DFT results

We ran r²SCAN+U on Cr2TiO5 (C2/c, No. 15) and found that its VB1–VB2 splitting in the spin channel of the VBM is 0.00 eV.

We ran r²SCAN+rVV10 on Ba2CdTe2F2 (P-4m2, No. 115) and found that its number of electrons in occupied 5p states per Ba atom is 6.0, its occupied Ba 5p band centre relative to the VBM is -12.52 eV, its number of electrons in occupied 4d states per Cd atom is 10, its occupied Cd 4d band centre relative to the VBM is -8.21 eV, its number of electrons in occupied 5s states per Te atom is 1.9 and its occupied Te 5s band centre relative to the VBM is -10.10 eV.

When Sc4MoAl3 (I4/mmm, No. 139) is calculated with r²SCAN, the unscreened plasma frequency is 2.69 eV, the vF,rms is 3.71 ×10⁵ m/s, the ρλ is 26.2 ×10⁻¹⁶ Ω m², the lowest plasma frequency ωp is 2.68 eV, the maximum plasma frequency is 2.70 eV and the product of bulk resistivity and mean free path (ρ0λ) along the optimal axis is 25.8 ×10⁻¹⁶ Ω m².

We ran r²SCAN on Cu3Se2S (Cc, No. 9) and found that its unscreened plasma frequency is 4.91 eV, its vF,rms is 4.67 ×10⁵ m/s, its ρλ is 10.2 ×10⁻¹⁶ Ω m², its lowest plasma frequency ωp is 4.83 eV, its maximum plasma frequency is 5.04 eV and its product of bulk resistivity and mean free path (ρ0λ) along the optimal axis is 9.83 ×10⁻¹⁶ Ω m².

When Ba5SrMg6 (Immm, No. 71) is calculated with r²SCAN, the real part of the dielectric function at 633 nm is -1.9 and the ε″(633 nm) is 13.

When PrRu2Si2 (I4/mmm) is calculated with r²SCAN, the average interband ε₂ between 800 and 2500 nm is 20.

When Y2Zr3Sn4 (P21/c, No. 14) is calculated with r²SCAN, the Vzz at the Y nucleus is -2.18 ×10²¹ V/m² and the asymmetry parameter η of the Y EFG tensor is 0.67.

We ran r²SCAN on Y2Au6Al3 (R-3c, No. 167) and found that its reflectivity (450 nm) is 46 %, its reflectivity (550 nm) is 50 %, its reflectivity (633 nm) is 60 % and its reflectivity (650 nm) is 61 %.

We ran r²SCAN on ScTiGe (I4/mmm, No. 139) and found that its interband imaginary permittivity ε″ at 3 eV is 12 and its interband imaginary permittivity ε″ at 5 eV is 8.9.

We ran r²SCAN on V5WAl2 (Pbam, No. 55) and found that its density of states at the Fermi energy including spin-orbit interaction is 0.73 per eV per atom and its SOC-corrected cohesive energy is 4.90 eV/atom.

When TiAgZn4 (P4/mmm, No. 123) is calculated with r²SCAN, the product of resistivity and electron mean free path along the least favourable axis is 24.8 ×10⁻¹⁶ Ω m².

We ran r²SCAN+rVV10 on C6H9KO8 (P21, No. 4) and found that its number of electrons in occupied 2p states per O atom is 4.7 and its occupied O 2p band centre relative to the VBM is -3.44 eV.

We ran r²SCAN on Sc6SiP2Se3 (C2/m) and found that its real part of the dielectric function at 633 nm is 5.7 and its ε″(633 nm) is 10.

When NiAsO2 (R-3m, No. 166) is calculated with r²SCAN+U, the product of resistivity and electron mean free path along the least favourable axis is 21.8 ×10⁻¹⁶ Ω m² and the charge-current spin polarization Pj is -17 %.

When Y3IrC4 (C2/m, No. 12) is calculated with r²SCAN, the width of the hyperbolic region is 0.00 eV and the average interband ε₂ between 800 and 2500 nm is 30.

When KBiCu2F8 (I422, No. 97) is calculated with r²SCAN, the bandgap pressure coefficient αP is 7.3 meV/GPa, the calculated band-gap deformation potential dE_g/d ln V is -0.46 eV, the calculated aV (lowest direct gap) is -0.46 eV, the fractional change in magnetic moment per fractional change in volume is 0.00 and the K is 62.1 GPa.